formula  symmetry  functional  static dielectric constant
cubic gallium antimonate  F-43m  DFT (r2SCAN)  6